Relaxed structures from a DFT study of interstitial H in amorphous In-W oxide (In:W = 14:1)

They can include metastable forms and reference structures, such as a clean host or a free molecule. Learned potentials proposed many of the starting structures, and made any amorphous part.

A periodic cell (HIn56O96W4, charge +1), relaxed in r2SCAN:
157
Lattice="12.6069 0 0 0 12.6069 0 0 0 12.6069" pbc="T T T"
In 2.115 11.435 0.006
O 4.504 3.784 0.141
In 6.634 3.077 0.187
O 1.18 9.459 0.243
O 8.288 1.746 0.427
In 1.542 5.315 0.43
O 12.107 4.687 0.452
O 5.415 1.295 0.605
In 10.901 12.577 0.793
O 1.777 3.192 0.949
O 11.135 2.098 0.96
O 9.396 4.317 0.96
O 9.021 11.629 1.045
In 7.091 12.562 1.015
In 10.678 6.112 1.062
O 6.649 6.502 1.145
O 8.881 8.234 1.053
O 2.554 0.578 1.153
O 5.907 10.793 1.3
In 4.816 5.571 1.373
In 2.807 8.535 1.45
O 0.031 11.628 1.369
In 3.688 2.224 1.462
O 2.917 6.404 1.573
O 12.13 7.566 1.563
In 6.67 8.601 1.706
O 2.843 10.646 1.898
O 6.277 4.008 2.066
In 12.413 9.68 2.093
In 12.583 3.161 2.152
In 8.007 5.273 2.35
In 9.298 2.257 2.351
O 4.723 8.536 2.577
O 0.945 5.033 2.708
In 1.523 12.298 2.799
O 9.815 6.227 2.936
O 10.455 0.446 2.968
O 7.686 0.644 2.981
In 4.576 10.795 3.028
O 1.394 8.595 3.132
In 9.034 11.428 3.095
O 10.524 9.871 3.211
O 7.771 9.507 3.268
O 0.802 1.61 3.385
O 3.757 3.039 3.383
In 0.271 6.882 3.56
In 9.429 8.105 3.609
O 4.658 5.647 3.664
O 10.969 3.126 3.777
O 8.19 3.58 3.769
In 2.686 4.952 3.87
O 3.234 0.011 4.039
O 7.32 6.563 3.991
O 0.296 10.852 4
In 5.785 3.818 4.114
H 11.678 4.507 4.33
In 4.299 7.656 4.545
In 11.605 1.203 4.55
O 5.782 11.511 4.681
O 11.417 7.873 4.827
O 3.664 9.723 4.766
In 2.594 1.886 4.882
O 12.19 5.161 4.885
O 2.27 6.827 4.93
In 7.274 0.653 5.02
In 1.629 9.642 5.088
In 11.18 10.19 5.206
O 8.725 11.417 5.234
In 7.148 9.957 5.288
O 5.977 2.283 5.395
In 9.461 3.523 5.451
O 2.392 3.875 5.612
O 6.052 8.156 5.559
O 8.66 8.218 5.624
O 9.287 1.491 5.72
W 7.387 6.584 5.831
In 3.885 11.722 5.892
O 11.397 12.2 5.897
O 0.614 1.744 5.997
O 8.967 5.574 5.951
O 6.112 5.267 6.104
In 11.095 6.256 6.286
O 1.85 11.33 6.348
In 0.523 3.841 6.512
O 3.584 1.206 6.701
O 0.832 8.706 6.85
O 10.966 3.861 6.96
O 4.135 7.211 6.991
O 6.967 0.364 7.079
In 2.06 7.049 7.109
In 9.626 12.509 7.11
In 0.47 12.582 7.144
O 10.501 10.069 7.176
In 5.539 1.93 7.45
O 0.425 5.806 7.431
O 7.231 9.97 7.445
O 4.368 10.529 7.49
O 7.217 7.223 7.624
In 8.898 8.724 7.749
In 4.831 5.486 7.92
O 10.5 7.31 7.857
In 5.468 8.752 7.942
O 7.139 3.139 8.206
O 11.348 0.897 8.309
O 4.167 3.53 8.395
In 11.992 8.999 8.377
In 2.66 2.014 8.538
O 0.936 3.282 8.53
In 6.672 11.663 8.661
O 1.736 0.118 8.883
In 11.261 2.982 8.895
O 4.931 0.418 9.021
O 8.75 5.135 9.144
O 8.758 12.163 9.081
O 2.763 6.254 9.188
In 3.459 11.236 9.22
O 12.067 10.8 9.499
O 5.941 5.042 9.64
In 0.792 5.409 9.578
O 4.975 7.61 9.722
O 9.818 8.86 9.674
O 2.686 9.123 9.71
O 5.603 10.213 9.674
W 7.605 3.938 9.751
In 10.263 6.552 9.811
O 12.438 7.498 9.804
In 12.315 0.213 10.097
O 11.389 4.783 10.076
O 9.29 2.822 10.269
In 10.09 10.848 10.271
O 3.308 2.146 10.658
O 6.696 2.303 10.695
In 3.954 4.251 10.697
W 3.315 7.728 10.66
O 12.106 2.303 10.783
O 8.337 7.233 10.841
In 8.465 0.919 10.921
In 4.98 0.869 11.104
O 1.836 4.37 11.118
O 10.417 0.056 11.312
In 6.397 6.629 11.345
O 3.814 11.587 11.315
O 8.357 10.197 11.359
O 6.751 12.27 11.422
O 0.97 0.228 11.649
O 7.382 4.641 11.555
O 1.79 7.062 11.6
In 1.424 2.26 11.72
O 4.348 6.151 11.67
In 5.663 10.326 11.73
O 10.59 7.104 11.841
In 12.453 8.278 11.773
W 9.029 8.623 11.896
In 10.689 3.452 11.951
O 3.901 8.749 12.09
O 10.751 9.591 12.065
O 6.725 8.592 12.207

A periodic cell (HIn56O96W4, charge +1), relaxed in HSE06:
157
Lattice="12.6069 0 0 0 12.6069 0 0 0 12.6069" pbc="T T T"
In 6.569 3.116 0.222
O 4.42 3.851 0.241
O 1.192 9.506 0.199
O 8.227 1.795 0.503
O 12.069 4.676 0.535
In 1.481 5.326 0.514
O 5.355 1.35 0.582
O 9.345 4.561 0.717
In 10.894 12.571 0.81
O 8.989 8.35 0.942
In 7.003 0.001 1.014
O 1.715 3.158 0.966
In 10.669 6.21 0.972
O 8.99 11.7 0.987
O 11.013 2.092 1.07
O 2.574 0.549 1.187
O 6.659 6.55 1.173
O 5.882 10.825 1.335
In 4.797 5.65 1.409
In 2.761 8.567 1.445
O 0.009 11.616 1.358
In 3.627 2.242 1.469
O 12.19 7.561 1.509
O 2.866 6.473 1.565
In 6.669 8.623 1.684
O 2.816 10.641 1.887
O 6.273 4.05 2.09
In 12.37 9.675 2.063
In 12.546 3.15 2.181
In 8.034 5.242 2.289
In 9.249 2.051 2.454
O 4.707 8.547 2.558
O 0.96 5.014 2.727
O 9.771 6.249 2.826
In 1.507 12.289 2.786
O 7.65 0.545 2.973
In 4.527 10.79 3.043
In 8.948 11.281 2.966
O 10.448 0.326 3.057
O 1.288 8.677 3.164
O 7.795 9.39 3.239
O 10.538 9.808 3.205
O 0.827 1.596 3.396
O 3.748 2.976 3.41
In 0.289 6.859 3.541
O 8.318 3.533 3.639
O 4.596 5.614 3.646
In 9.523 8.031 3.714
O 11.06 3.051 3.866
In 2.659 4.866 3.919
O 7.27 6.392 4.024
O 3.209 12.523 4.045
In 5.734 3.8 4.095
O 0.174 11.036 4.077
H 11.851 4.383 4.433
In 4.267 7.662 4.482
In 11.703 1.141 4.571
O 3.553 9.693 4.747
O 5.779 11.42 4.7
O 2.286 6.791 4.839
O 11.391 7.6 4.781
In 2.619 1.795 4.924
In 7.269 0.548 4.993
O 12.352 5.039 4.977
In 1.49 9.728 5.073
O 8.748 11.296 5.078
In 10.92 10.559 5.156
O 6.048 2.24 5.316
In 7.141 9.859 5.262
In 9.511 3.548 5.374
O 6 8.078 5.529
O 2.404 3.781 5.631
O 8.593 8.137 5.596
O 9.153 1.571 5.693
W 7.338 6.49 5.832
In 3.835 11.618 5.906
O 8.925 5.508 5.966
O 0.672 1.637 6.07
O 6.06 5.203 6.127
O 11.241 12.381 6.117
In 11.152 6.135 6.314
O 1.798 11.293 6.423
In 0.572 3.744 6.59
O 3.658 1.058 6.652
O 0.82 8.665 6.769
In 2.05 7.06 6.944
O 10.986 3.881 6.978
O 10.559 9.858 7.015
O 7.093 0.342 7.07
O 4.084 7.158 7.074
In 9.536 0.384 7.316
In 0.413 12.488 7.288
In 5.586 1.897 7.356
O 7.243 9.921 7.425
O 0.565 5.765 7.484
O 4.384 10.461 7.501
O 7.197 7.197 7.598
In 8.925 8.66 7.671
In 4.718 5.37 7.908
O 10.489 7.194 7.854
O 4.203 3.377 8.038
In 5.488 8.691 7.978
O 7.189 3.04 8.259
In 11.987 8.995 8.277
O 11.27 1.107 8.432
In 2.723 1.993 8.5
O 0.981 3.248 8.604
In 6.7 11.626 8.62
O 1.802 0.142 8.904
O 4.996 0.406 9.001
In 11.282 3.128 8.986
O 8.729 12.265 9.135
O 8.664 5.124 9.235
O 12.032 11.047 9.159
In 3.519 11.244 9.208
O 3.013 6.023 9.405
O 5.803 4.871 9.616
In 0.879 5.505 9.613
O 9.895 8.928 9.555
O 12.572 7.609 9.72
O 2.787 9.048 9.686
O 5.629 10.238 9.681
W 7.513 3.915 9.784
In 10.222 6.542 9.793
O 5.085 7.615 9.809
O 11.466 4.899 10.064
In 10.131 10.913 10.137
In 12.274 0.335 10.159
O 9.253 2.86 10.363
O 3.364 2.284 10.619
W 3.412 7.731 10.71
O 6.707 2.301 10.761
In 3.908 4.41 10.824
O 8.39 7.311 10.815
O 12.066 2.389 10.892
In 8.464 0.943 11.008
In 4.982 0.917 11.063
O 1.781 4.428 11.215
O 10.431 0.059 11.326
O 8.429 10.259 11.263
O 3.819 11.626 11.293
In 6.484 6.699 11.44
O 6.733 12.3 11.476
O 1.011 0.304 11.632
O 7.23 4.674 11.568
O 1.847 7.082 11.569
In 1.438 2.349 11.671
O 10.678 7.205 11.745
In 12.532 8.325 11.684
In 5.669 10.367 11.732
O 4.462 6.242 11.813
W 9.127 8.717 11.817
O 10.843 9.681 11.92
In 10.611 3.46 12.049
O 3.922 8.803 12.109
O 6.784 8.685 12.216
In 2.134 11.477 12.596

A periodic cell (HIn56O96W4, charge -1), relaxed in r2SCAN:
157
Lattice="12.6069 0 0 0 12.6069 0 0 0 12.6069" pbc="T T T"
In 6.636 3.071 0.19
O 4.486 3.774 0.187
O 1.179 9.461 0.238
O 8.298 1.733 0.407
O 12.079 4.691 0.482
In 1.502 5.306 0.532
O 5.415 1.283 0.617
In 10.862 12.557 0.746
O 11.139 2.071 0.928
O 2.523 0.619 1.015
O 1.744 3.195 1.044
O 9.408 4.315 0.958
In 10.657 6.134 1.017
O 8.888 8.386 1.001
O 8.993 11.589 1.029
In 7.107 12.577 0.985
O 6.712 6.55 1.217
O 5.922 10.818 1.274
O 0.017 11.632 1.299
In 4.839 5.612 1.373
In 3.683 2.225 1.474
O 12.115 7.583 1.547
In 2.777 8.538 1.483
O 2.88 6.402 1.644
In 6.698 8.654 1.664
O 2.842 10.677 1.859
O 6.292 4.006 2.044
In 12.361 9.707 2.072
In 12.52 3.191 2.201
In 9.322 2.241 2.341
In 8.004 5.248 2.377
O 4.744 8.577 2.506
In 1.542 12.321 2.709
O 0.856 5.049 2.791
O 9.704 6.359 2.806
O 10.461 0.389 2.931
O 7.692 0.642 2.965
In 4.585 10.886 2.98
O 1.331 8.64 3.122
In 9.006 11.439 3.1
O 10.489 9.92 3.188
O 0.839 1.592 3.321
O 7.726 9.489 3.318
O 3.759 3.062 3.364
O 4.689 5.647 3.579
In 0.224 6.917 3.588
O 10.978 3.005 3.711
O 8.233 3.544 3.734
In 9.385 8.148 3.672
In 2.683 5.004 3.845
O 3.286 0.053 3.928
O 0.295 10.925 3.927
In 5.77 3.867 4.093
O 7.253 6.356 4.16
In 4.419 7.718 4.425
In 11.666 1.145 4.481
O 5.81 11.553 4.643
H 10.307 5.281 4.718
O 2.525 6.965 4.73
O 11.303 7.973 4.739
O 3.703 9.813 4.675
In 2.596 1.909 4.846
In 7.304 0.712 5.014
In 1.682 9.751 5.001
In 11.247 10.177 5.179
O 8.683 11.44 5.241
In 7.097 9.967 5.325
O 5.999 2.339 5.358
In 9.598 3.566 5.382
O 0.291 5.793 5.414
O 2.498 3.903 5.594
O 9.273 1.532 5.746
O 8.578 8.027 5.662
O 5.941 8.205 5.68
In 3.933 11.777 5.848
O 0.622 1.789 5.897
O 11.439 12.187 5.88
W 7.237 6.434 5.996
In 10.972 6.19 6.092
O 5.756 5.337 6.195
O 1.87 11.429 6.241
O 8.497 5.231 6.368
O 3.594 1.194 6.638
In 0.664 3.907 6.592
In 1.835 6.979 6.702
O 0.727 8.765 6.666
O 6.811 0.369 7.028
O 11.11 3.919 6.967
In 0.522 0.08 7.113
O 10.442 10.046 7.112
In 9.675 12.514 7.065
O 3.876 7.261 7.248
In 5.516 2.006 7.396
O 4.349 10.533 7.442
O 7.234 9.968 7.453
O 7.132 7.241 7.734
In 8.877 8.65 7.7
O 10.576 7.226 7.76
O 0.938 5.611 7.88
In 5.396 8.721 7.904
In 4.574 5.467 8.015
O 7.155 3.121 8.225
O 11.349 0.898 8.275
In 11.962 8.994 8.289
O 4.171 3.438 8.377
O 0.956 2.909 8.467
In 2.757 1.873 8.62
In 6.632 11.677 8.605
In 11.415 3.019 8.89
O 1.77 12.595 8.867
O 4.836 0.449 9.022
O 8.725 12.205 9.004
O 8.73 5.166 9.194
In 3.463 11.19 9.204
O 12.035 10.807 9.403
O 3.121 5.997 9.647
O 9.848 8.826 9.578
O 5.556 10.248 9.635
O 5.908 5.025 9.658
O 2.717 9.027 9.745
W 7.565 3.964 9.752
In 10.298 6.546 9.762
O 12.44 7.583 9.789
In 0.884 5.616 9.897
O 5.067 7.699 9.871
In 12.297 0.211 10.05
O 11.443 4.808 10.127
In 10.061 10.856 10.134
O 9.268 2.85 10.29
O 3.296 2.151 10.743
O 6.673 2.316 10.707
W 3.417 7.697 10.727
O 12.096 2.278 10.809
In 3.906 4.288 10.807
O 8.373 7.25 10.844
In 8.459 0.945 10.873
In 4.967 0.876 11.108
O 8.349 10.21 11.221
O 10.386 0.027 11.256
O 1.773 4.296 11.254
O 3.824 11.561 11.31
In 6.468 6.621 11.392
O 6.746 12.281 11.387
O 0.963 0.172 11.578
O 7.381 4.646 11.594
O 1.74 7.005 11.611
In 5.671 10.34 11.694
In 1.402 2.197 11.825
O 10.61 7.144 11.808
In 12.461 8.31 11.766
W 9.055 8.675 11.845
In 10.672 3.449 11.941
O 4.474 6.195 11.885
O 10.759 9.641 11.978
O 6.738 8.63 12.179
O 3.878 8.744 12.182
In 2.109 11.401 12.557

A periodic cell (HIn56O96W4, charge -1), relaxed in HSE06:
157
Lattice="12.6069 0 0 0 12.6069 0 0 0 12.6069" pbc="T T T"
In 6.61 3.074 0.22
O 4.456 3.804 0.243
O 1.17 9.482 0.227
O 8.269 1.753 0.46
O 12.083 4.696 0.493
In 1.494 5.305 0.531
O 5.393 1.304 0.618
In 10.852 12.558 0.754
O 9.415 4.42 0.866
O 2.545 0.586 1.041
O 11.089 2.078 0.951
O 1.711 3.174 1.009
In 10.673 6.17 0.997
O 8.911 8.423 0.97
O 8.985 11.626 1.047
In 7.082 12.592 1.014
O 6.71 6.575 1.241
O 5.911 10.833 1.293
O 12.6 11.626 1.306
In 4.839 5.64 1.39
In 3.647 2.226 1.463
In 2.763 8.538 1.479
O 2.865 6.411 1.62
O 12.112 7.596 1.583
In 6.694 8.673 1.666
O 2.83 10.661 1.854
O 6.31 4.033 2.056
In 12.37 9.701 2.081
In 12.516 3.187 2.198
In 9.325 2.183 2.376
In 8.032 5.241 2.354
O 4.739 8.577 2.508
In 1.542 12.305 2.701
O 0.86 5.043 2.798
O 9.691 6.389 2.775
O 10.461 0.374 2.959
O 7.686 0.611 2.986
In 4.559 10.871 2.984
O 1.335 8.637 3.135
In 9.001 11.428 3.105
O 10.49 9.924 3.195
O 0.848 1.576 3.296
O 7.742 9.466 3.316
O 3.755 3.041 3.353
O 4.657 5.638 3.571
In 0.234 6.917 3.598
O 11.02 2.976 3.738
O 8.318 3.53 3.677
In 9.409 8.146 3.683
In 2.67 4.99 3.848
O 3.264 0.017 3.937
O 0.292 10.921 3.937
In 5.74 3.876 4.066
O 7.232 6.258 4.175
In 4.407 7.719 4.416
In 11.714 1.123 4.469
O 5.789 11.518 4.636
H 10.29 5.294 4.719
O 2.538 6.94 4.745
O 11.318 7.978 4.736
O 3.678 9.797 4.681
In 2.601 1.879 4.836
In 7.295 0.695 5.017
In 1.666 9.75 5.018
In 11.236 10.205 5.167
O 8.667 11.434 5.238
O 6.047 2.373 5.325
In 7.083 9.952 5.307
In 9.618 3.557 5.372
O 0.294 5.808 5.44
O 2.466 3.862 5.55
O 8.577 7.966 5.642
O 5.945 8.18 5.648
O 9.22 1.551 5.779
O 0.64 1.758 5.882
In 3.919 11.75 5.855
O 11.432 12.203 5.9
W 7.229 6.393 5.993
In 10.975 6.199 6.076
O 5.737 5.342 6.221
O 1.857 11.413 6.259
O 8.465 5.18 6.368
O 3.614 1.162 6.606
In 0.684 3.89 6.594
In 1.848 6.979 6.708
O 0.746 8.749 6.681
O 6.744 0.368 7
O 11.143 3.901 6.961
In 0.537 0.089 7.132
O 10.453 9.994 7.073
In 9.691 12.576 7.072
In 5.519 2.036 7.339
O 3.881 7.255 7.288
O 7.23 9.945 7.426
O 4.368 10.526 7.454
O 7.135 7.236 7.713
In 8.874 8.625 7.665
O 10.566 7.19 7.761
O 1.087 5.545 7.892
In 5.404 8.703 7.896
In 4.55 5.446 8.027
O 4.159 3.415 8.241
O 11.361 0.911 8.297
O 7.147 3.091 8.278
In 11.946 9 8.267
O 0.974 2.836 8.442
In 2.803 1.853 8.611
In 6.624 11.667 8.55
In 11.474 3.032 8.887
O 1.8 12.587 8.866
O 4.823 0.454 9.035
O 8.711 12.214 8.969
In 3.494 11.203 9.209
O 8.68 5.158 9.259
O 11.998 10.833 9.367
O 9.832 8.832 9.54
O 5.585 10.275 9.638
O 5.842 4.961 9.674
O 3.152 6.011 9.688
O 12.459 7.614 9.75
W 7.525 3.948 9.791
In 10.279 6.539 9.758
O 2.748 9.028 9.757
In 0.899 5.669 9.895
O 5.089 7.719 9.897
In 12.283 0.207 10.072
O 11.466 4.83 10.087
In 10.032 10.866 10.088
O 9.221 2.862 10.361
O 3.327 2.206 10.734
W 3.445 7.711 10.732
O 6.662 2.312 10.753
O 12.07 2.293 10.82
In 8.451 0.954 10.92
In 3.92 4.335 10.87
O 8.391 7.257 10.879
In 4.972 0.884 11.107
O 1.772 4.327 11.245
O 8.366 10.213 11.216
O 10.37 0.018 11.257
O 3.837 11.564 11.315
In 6.49 6.649 11.45
O 6.756 12.301 11.432
O 0.99 0.21 11.564
O 7.299 4.653 11.617
O 1.73 7.019 11.596
In 12.487 8.342 11.717
In 5.699 10.367 11.69
In 1.398 2.245 11.759
O 10.651 7.173 11.782
W 9.091 8.695 11.834
O 4.499 6.221 11.91
O 10.775 9.649 11.927
In 10.653 3.467 11.958
O 3.864 8.739 12.193
O 6.736 8.66 12.196
In 2.12 11.418 12.552

A periodic cell (HIn56O96W4, charge +1), relaxed in r2SCAN:
157
Lattice="12.6069 0 0 0 12.6069 0 0 0 12.6069" pbc="T T T"
O 1.186 9.4 0.22
In 6.677 3.085 0.254
O 4.566 3.781 0.266
O 8.303 1.722 0.382
O 12.078 4.659 0.465
In 1.494 5.307 0.505
O 5.439 1.298 0.597
In 10.907 12.515 0.74
O 11.205 2.016 0.843
O 2.526 0.598 1.044
O 1.807 3.178 1.022
O 9.386 4.259 1.005
O 8.893 8.273 1.041
O 9.013 11.595 1.022
In 7.116 12.565 0.992
In 10.655 6.079 1.063
O 6.698 6.481 1.195
O 5.909 10.818 1.28
O 0.058 11.587 1.267
In 4.832 5.606 1.405
In 3.711 2.183 1.516
In 2.772 8.51 1.467
O 2.907 6.404 1.584
O 12.105 7.535 1.558
In 6.671 8.614 1.694
O 2.815 10.633 1.865
In 12.399 9.65 2.054
In 12.585 3.152 2.17
O 6.412 3.912 2.237
In 9.412 2.204 2.263
In 8.029 5.25 2.42
O 4.717 8.533 2.523
O 0.91 5.063 2.695
In 1.502 12.307 2.735
O 10.505 0.374 2.935
O 9.785 6.267 2.936
O 7.738 0.708 2.952
In 4.557 10.875 2.968
O 1.342 8.544 3.144
In 9.063 11.418 3.078
O 10.521 9.871 3.172
O 7.744 9.487 3.278
O 0.829 1.569 3.405
O 3.779 3.005 3.436
O 11.018 3.038 3.531
O 4.594 5.652 3.623
In 0.141 6.852 3.621
In 9.402 8.134 3.627
O 3.294 0.027 3.907
O 8.662 3.684 3.939
H 9.648 3.845 3.93
In 2.607 4.979 3.868
O 0.294 10.852 3.892
O 7.214 6.451 4.054
In 5.607 3.874 4.194
In 4.272 7.704 4.456
In 11.518 1.287 4.573
O 5.811 11.54 4.61
O 3.701 9.778 4.697
O 11.267 7.91 4.831
In 2.49 1.866 4.859
O 2.347 6.875 4.894
In 7.341 0.608 4.987
O 12.29 5.318 5.032
In 1.674 9.745 4.987
In 11.258 10.126 5.173
O 8.688 11.406 5.2
In 7.101 9.951 5.283
O 6.533 2.601 5.485
O 2.38 3.874 5.585
O 8.549 8.141 5.629
O 5.945 8.165 5.575
O 9.311 1.415 5.815
In 3.958 11.788 5.844
O 11.457 12.157 5.821
W 7.211 6.588 5.882
O 0.527 1.827 5.995
O 8.716 5.491 6.134
In 8.732 3.347 6.249
O 5.887 5.321 6.167
In 10.841 6.09 6.187
O 1.886 11.48 6.164
In 0.473 3.951 6.463
O 3.673 1.245 6.564
O 0.733 8.843 6.713
In 1.949 7.16 6.944
O 6.738 0.323 6.961
O 10.787 3.868 7.039
In 0.495 0.019 7.088
O 10.412 10.086 7.123
In 9.744 12.345 7.09
O 3.995 7.288 7.171
In 5.589 2.003 7.41
O 7.201 9.971 7.425
O 4.303 10.533 7.455
O 0.588 5.824 7.607
O 7.106 7.257 7.677
In 8.851 8.673 7.728
O 10.493 7.258 7.782
In 4.666 5.5 8.016
In 5.405 8.765 7.992
O 7.433 3.115 8.083
O 4.246 3.445 8.207
O 11.38 0.862 8.27
In 11.93 8.97 8.32
In 2.706 2.041 8.499
O 0.962 3.273 8.475
In 6.656 11.683 8.615
O 1.801 0.135 8.796
In 11.34 2.969 8.881
O 4.923 0.447 9.014
O 8.733 12.172 9.013
O 8.749 5.172 9.233
In 3.482 11.287 9.198
O 12.049 10.797 9.401
O 3.055 5.928 9.488
O 5.947 4.904 9.602
In 0.886 5.356 9.636
O 9.852 8.839 9.602
O 5.581 10.235 9.645
O 2.733 8.972 9.661
W 7.601 3.953 9.773
In 10.344 6.542 9.783
O 12.453 7.511 9.776
O 5.069 7.579 9.822
In 12.329 0.19 10.05
O 11.445 4.768 10.099
In 10.08 10.834 10.197
O 9.327 2.831 10.287
O 6.738 2.31 10.626
O 3.352 2.215 10.659
O 12.178 2.255 10.747
W 3.385 7.683 10.713
O 8.372 7.247 10.848
In 8.489 0.926 10.878
In 3.896 4.312 10.855
In 4.996 0.895 11.09
O 1.773 4.299 11.241
O 10.421 0.017 11.254
O 8.37 10.182 11.299
O 3.835 11.579 11.297
In 6.47 6.636 11.411
O 6.763 12.281 11.39
O 1.063 0.149 11.519
O 7.408 4.625 11.589
O 1.819 7 11.58
In 5.686 10.341 11.704
In 1.462 2.17 11.806
O 4.473 6.153 11.829
O 10.607 7.087 11.835
In 12.471 8.234 11.751
In 10.747 3.421 11.908
W 9.069 8.633 11.891
O 10.777 9.584 12.018
O 3.899 8.75 12.114
O 6.732 8.615 12.22
In 2.12 11.374 12.575

A periodic cell (HIn56O96W4, charge +1), relaxed in HSE06:
157
Lattice="12.6069 0 0 0 12.6069 0 0 0 12.6069" pbc="T T T"
O 1.172 9.405 0.218
In 6.66 3.09 0.258
O 4.541 3.795 0.304
O 8.284 1.74 0.422
O 12.087 4.663 0.478
In 1.495 5.293 0.512
O 5.425 1.317 0.587
In 10.896 12.519 0.749
O 11.18 2.015 0.849
O 1.782 3.148 0.999
O 9.412 4.301 0.974
O 8.906 8.312 1.017
O 9.006 11.627 1.042
In 7.099 12.581 1.016
O 2.545 0.571 1.062
In 10.671 6.096 1.053
O 6.692 6.505 1.218
O 5.89 10.842 1.29
O 0.035 11.58 1.277
In 4.828 5.627 1.409
In 3.69 2.181 1.507
In 2.755 8.509 1.463
O 2.899 6.411 1.559
O 12.083 7.545 1.618
In 6.661 8.639 1.687
O 2.805 10.621 1.856
In 12.406 9.645 2.066
In 12.586 3.147 2.164
O 6.438 3.916 2.222
In 9.412 2.197 2.276
In 8.043 5.248 2.397
O 4.708 8.536 2.511
O 0.925 5.052 2.712
In 1.502 12.295 2.725
O 10.491 0.384 2.949
O 9.758 6.299 2.904
O 7.722 0.69 2.972
In 4.534 10.87 2.971
In 9.057 11.428 3.085
O 1.347 8.535 3.161
O 10.517 9.891 3.179
O 7.744 9.469 3.27
O 0.838 1.552 3.392
O 3.787 2.976 3.43
O 11.046 3.023 3.533
O 4.583 5.624 3.606
In 0.139 6.852 3.626
In 9.415 8.15 3.621
O 8.691 3.66 3.9
H 9.671 3.82 3.913
In 2.61 4.97 3.887
O 0.297 10.843 3.897
O 3.269 12.602 3.921
O 7.198 6.347 4.076
In 5.615 3.854 4.15
In 4.269 7.704 4.422
In 11.558 1.275 4.551
O 5.791 11.509 4.607
O 3.685 9.764 4.698
O 11.26 7.921 4.82
In 2.491 1.849 4.854
O 2.392 6.862 4.912
In 7.338 0.6 4.995
In 1.669 9.751 4.997
O 12.289 5.358 5.069
In 11.256 10.141 5.161
O 8.667 11.4 5.193
In 7.089 9.934 5.266
O 6.532 2.614 5.467
O 5.951 8.128 5.518
O 2.346 3.842 5.557
O 8.542 8.108 5.605
In 3.948 11.77 5.849
O 11.462 12.17 5.822
O 9.266 1.41 5.855
W 7.182 6.57 5.875
O 0.523 1.828 5.985
O 8.697 5.47 6.143
O 5.875 5.328 6.201
In 10.786 6.106 6.152
O 1.877 11.466 6.189
In 8.74 3.345 6.269
In 0.472 3.966 6.471
O 3.663 1.223 6.553
O 0.737 8.834 6.71
O 6.671 0.32 6.931
In 1.98 7.189 6.947
In 0.508 0.04 7.09
O 10.794 3.863 7.054
O 10.412 10.076 7.093
In 9.769 12.358 7.09
O 4.012 7.296 7.237
In 5.579 2.016 7.373
O 7.185 9.955 7.4
O 4.303 10.537 7.475
O 0.701 5.806 7.631
O 7.105 7.27 7.657
In 8.847 8.66 7.692
O 10.494 7.242 7.774
In 4.662 5.489 8.035
In 5.407 8.768 8.038
O 7.443 3.107 8.104
O 4.235 3.438 8.119
O 11.403 0.865 8.282
In 11.915 8.978 8.296
In 2.711 2.062 8.486
O 0.958 3.256 8.47
In 6.664 11.683 8.571
O 1.825 0.158 8.79
In 11.367 2.977 8.887
O 4.951 0.457 9.025
O 8.728 12.174 8.985
In 3.511 11.353 9.187
O 8.728 5.17 9.287
O 12.019 10.811 9.379
O 3.099 5.896 9.534
O 5.927 4.847 9.596
In 0.907 5.37 9.65
O 9.832 8.847 9.562
O 5.614 10.261 9.645
O 12.446 7.539 9.748
O 2.745 8.908 9.657
W 7.585 3.944 9.786
In 10.352 6.546 9.778
O 5.093 7.583 9.863
In 12.313 0.183 10.068
O 11.463 4.781 10.089
In 10.055 10.837 10.162
O 9.315 2.838 10.326
O 3.374 2.24 10.649
O 6.751 2.306 10.651
W 3.4 7.666 10.727
O 12.162 2.253 10.757
In 8.491 0.936 10.915
In 3.899 4.327 10.902
O 8.395 7.252 10.887
In 5.013 0.905 11.088
O 1.771 4.299 11.247
O 10.406 0.001 11.255
O 8.387 10.179 11.305
O 3.839 11.581 11.284
O 6.775 12.297 11.428
O 1.078 0.16 11.508
In 6.491 6.658 11.454
O 7.359 4.63 11.597
O 1.808 6.982 11.561
In 12.494 8.259 11.702
In 5.702 10.364 11.699
In 1.46 2.184 11.764
O 10.647 7.105 11.828
In 10.742 3.433 11.922
O 4.501 6.156 11.851
W 9.105 8.648 11.886
O 10.794 9.583 11.972
O 3.87 8.741 12.118
O 6.713 8.64 12.231
In 2.13 11.383 12.571
